4-atom Cu cluster on CH₃-terminated Si(111), with one CH₃ per top-layer Si atom, lowest-lying isomer found, unreacted with the support by DFT-PBEsol (remark: the same calculation in r2SCAN+rVV10 missed its lab check; an atom lies within the surface; includes the cost of raising sunken adatoms to the surface) → binding energy per atom against isolated adatoms (positive if bound) -0.64 eV
a 5-atom Mo cluster on α-cristobalite SiO2(101) with 4.9 Si-H per nm², lowest form found, unreacted with the surface by r2SCAN+rVV10 (remark: this method missed its lab check; rests on an intact structure that is metastable against reacting with the surface) → binding energy per atom against isolated adatoms (positive if bound) 2.43 eV, energy to detach one atom as an isolated adatom 3.66 eV, energy per atom relative to the bulk metal 3.32 eV, binding energy per atom against free atoms (positive if bound) 2.67 eV, energy to split into adsorbed clusters of 3 and 2 atoms 5.28 eV
a 6-atom Cu cluster on bare TiN(111), ending in Ti, lowest form found, unreacted with the surface by RPBE (remark: the same calculation in r2SCAN+rVV10 missed its lab check; a larger cell may hold a lower, longer shape; the slab's magnetism may be an artefact) → binding energy per atom against isolated adatoms (positive if bound) 0.17 eV, energy per atom relative to the bulk metal -0.23 eV, binding energy per atom against free atoms (positive if bound) 3.27 eV, energy to split into adsorbed clusters of 4 and 2 atoms 0.32 eV, energy to split into adsorbed clusters of 3 and 3 atoms 0.27 eV